Simulation summary

formula	experimental value	method	stiffness matrix element C33 [GPa]	stiffness matrix element C44 [GPa]	stiffness matrix element C66 [GPa]
hcp Cd	C33 = 51.3 GPa (hcp, single crystal), C44 = 18.5 GPa (hcp, single crystal), C66 = 37.5 GPa (hexagonal, single crystal, 298 K)	HSEsol	58.2	27.8	45.0